Simulation summary

When the potassium manganese ruthenium telluride KMn4Ru2Te2 (I4/mmm) is calculated with r2SCAN, the highest magnetic moment on any atom is 3.68 μ_B, the magnetization is 0.00 T, the spin polarization ratio at the Fermi energy (absolute value) is 0.0 % and the magnetic energy difference ΔE = E_other − EFM (lowest-energy other order) is -248 meV per magnetic atom.